Simulation summary

[PBE0] triclinic lithium barium strontium oxide LiBa23Sr6O30 (P1): volume = 20.2 Å³ per atom
[r²SCAN+rVV10] triclinic Bi8Ge6O23 (P1): calculated least direct gap = 3.17 eV